DFT results

Ca5As3 (P63/mcm), (0001) surface; r2SCAN+rVV10; workfunction 1.88 eV
sodium metaphosphate (I41/a); DFT (r2SCAN); heat of formation -2.40 eV atom⁻¹ [measured: Na4P4O12 (phase not stated): formation enthalpy -1169.4 kcal/mol (298 K, solution calorimetry)]
LaMg2Ni9 (R-3m); DFT (r2SCAN); density ρ 7.39 g/cm3; signed distance to the hull of all other phases (positive above) 8 meV atom⁻¹; cohesive energy Ec 4.28 eV atom⁻¹; electronic DOS g(EF) 0.67 per eV per atom [measured: density 7.11 g/cm³]
GeHg4Mg11Te16 (P1); HSEsol; heat of formation -0.73 eV atom⁻¹
B5C27LiN4 (Pmm2); DFT (r2SCAN); total magnetic moment per atom 0.00 Bohr magnetons per atom
InAlN2 (Pna21), Zr on Al's site; the study of a defect (r2SCAN+rVV10, against HSE06's band edges); energy of formation of the defect with the Fermi energy at the gap centre, in the growth limit that favours it 0.13 eV
Ni16CuGa15 (Fm-3m); DFT (r2SCAN); cell volume per atom 11.8 Å^3/atom
Cd2Te3Zn (Cc); G₀W₀@r2SCAN (with r2SCAN's spin-orbit coupling added); theoretical direct QP gap (G₀W₀+SOC) 1.74 eV; theoretical direct QP gap minus fundamental QP gap (G_0W_0, SOC included) 0.00 eV
Ba7Br2In4Sn6Zn2 (R-3m); r2SCAN+rVV10; B0 33 GPa
NiPt6Al2 (Fmmm); DFT (r2SCAN); total magnetic moment per atom 0.00 Bohr magnetons per atom
LiNi16Si24Te8 (R-3m); DFT (r2SCAN); heat of formation -0.31 eV atom⁻¹
TiNi12Si3 (Im-3m); DFT (r2SCAN); majority-minus-minority spin polarisation of the current 0.00 %; smallest principal value of the plasma frequency tensor 2.41 eV; largest plasma energy ħω_p along any direction 2.41 eV; resistivity scaling figure of merit ρ0 × λ 25.3 10⁻¹⁶ Ω m²; resistivity times electron mean free path along the axis where the product is smallest 25.3 10⁻¹⁶ Ω m²; ρ0λ along the worst transport axis 25.3 10⁻¹⁶ Ω m²
CdCo3N (Pm-3m); DFT (r2SCAN); max. atomic moment 1.25 μB; net magnetization 0.78 T; abs(P(EF)) 49 %; energy by which FM order is favored over the best competing order 46 meV per magnetic atom
As2Co5Ga4 (R-3m); DFT (r2SCAN); total magnetic moment per atom 0.00 Bohr magnetons per atom
ordered W1.5Mo0.5N3 (P63/mcm); DFT-PBEsol; heat of formation -0.56 eV atom⁻¹
CaGeHf2O7 (Cmcm); hybrid DFT (HSE06); theoretical energy gap 6.13 eV